{"compound": "quartz (silicon dioxide)", "space_group": "P3_221", "system": "chromium substituting for silicon (Cr_{Si}), charge +1, spin 1/2, about C2 symmetry, nucleus: O with 1 Si at 1.67 Å and 1 Cr at 1.68 Å, 1.68 Å from the atom with the most spin, mean of 2 alike", "method": "HSE06", "¹⁷O HFC principal value Aii (lowest in magnitude) [MHz]": 6.86, "¹⁷O A-tensor eigenvalue of intermediate magnitude [MHz]": 16.5, "principal component of A(¹⁷O) with the largest absolute value [MHz]": -22.2, "core-polarization contribution to the ¹⁷O isotropic hyperfine coupling constant [MHz]": 2.33}
{"compound": "monoclinic hafnium dioxide", "system": "silicon-vacancy pair (Si_{Hf}–Vac_{O}), charge +1, spin 1/2, on the O site with 3 Hf at a mean 2.08 Å, about C1 symmetry, nucleus: O with 4 Hf at 2.11 to 2.30 Å, 2.11 Å from the atom with the most spin", "method": "HSE06", "remark": "this charge is never the stable one", "¹⁷O HFC principal value Aii (lowest in magnitude) [MHz]": -10.1, "¹⁷O A-tensor eigenvalue of intermediate magnitude [MHz]": -10.3, "principal component of A(¹⁷O) with the largest absolute value [MHz]": -15.6, "core-polarization contribution to the ¹⁷O isotropic hyperfine coupling constant [MHz]": 1.11}
{"compound": "IGZO (InGaZnO4)", "space_group": "P2/m", "system": "tungsten-vacancy pair (W_{In}–Vac_{Zn}), Ga and Zn ordered in rows, charge +2, spin 1/2, on the In site with 6 O at a mean 2.19 Å, about C1 symmetry, nucleus: O with 2 Ga at 1.86 to 2.18 Å and 2 Zn at 2.01 to 2.02 Å, 2.55 Å from the atom with the most spin", "method": "HSE06", "remark": "not fully relaxed", "¹⁷O HFC principal value Aii (lowest in magnitude) [MHz]": -0.29, "¹⁷O A-tensor eigenvalue of intermediate magnitude [MHz]": -0.49, "principal component of A(¹⁷O) with the largest absolute value [MHz]": -44.5, "core-polarization contribution to the ¹⁷O isotropic hyperfine coupling constant [MHz]": 12.3}
{"compound": "α-aluminium oxide", "system": "nitrogen-hydrogen pair (N_{O}–H_{i}), charge +1, spin 1/2, about C1 symmetry, nucleus: O with 4 Al at 1.87 to 1.99 Å, 2.55 Å from the atom with the most spin", "method": "HSE06", "¹⁷O HFC principal value Aii (lowest in magnitude) [MHz]": -4.31, "¹⁷O A-tensor eigenvalue of intermediate magnitude [MHz]": -4.40, "principal component of A(¹⁷O) with the largest absolute value [MHz]": -48.3, "core-polarization contribution to the ¹⁷O isotropic hyperfine coupling constant [MHz]": 11.9}
{"compound": "monoclinic ZrO2", "space_group": "P21/c", "system": "interstitial O next to interstitial O, charge +1, spin 1/2, about C1 symmetry, nucleus: O with 3 Zr at 2.06 to 2.14 Å and 1 O at 2.28 Å, 2.28 Å from the atom with the most spin", "method": "HSE06", "¹⁷O HFC principal value Aii (lowest in magnitude) [MHz]": -5.08, "¹⁷O A-tensor eigenvalue of intermediate magnitude [MHz]": -5.48, "principal component of A(¹⁷O) with the largest absolute value [MHz]": -59.9, "core-polarization contribution to the ¹⁷O isotropic hyperfine coupling constant [MHz]": 15.4}
{"compound": "wurtzite ZnO", "space_group": "P63mc", "system": "vacancy of O next to a vacancy of Zn, charge +1, spin 1/2, about C1 symmetry, nucleus: O with 4 Zn at 1.95 to 1.98 Å, 3.02 Å from the atom with the most spin", "method": "HSE06", "¹⁷O HFC principal value Aii (lowest in magnitude) [MHz]": 1.72, "¹⁷O A-tensor eigenvalue of intermediate magnitude [MHz]": 1.76, "principal component of A(¹⁷O) with the largest absolute value [MHz]": -16.5, "core-polarization contribution to the ¹⁷O isotropic hyperfine coupling constant [MHz]": 5.11}
{"compound": "rutile titania", "system": "aluminum substituting for titanium (Al_{Ti}), charge 0, spin 1/2, about C1 symmetry, nucleus: O with 1 Al at 1.95 Å and 2 Ti at 2.16 to 2.17 Å, with the most spin", "method": "HSE06", "¹⁷O HFC principal value Aii (lowest in magnitude) [MHz]": 77.5, "¹⁷O A-tensor eigenvalue of intermediate magnitude [MHz]": 78.7, "principal component of A(¹⁷O) with the largest absolute value [MHz]": -314, "core-polarization contribution to the ¹⁷O isotropic hyperfine coupling constant [MHz]": 112}